With DFT-PBE, we obtain for C49 HfSi2(110) surface (space group Cmcm, No. 63) (3.6 Å film) a work function Φ of 3.29 eV. As measured, HfSi2 (Cmcm) has a work function of 4.51 eV (298 K).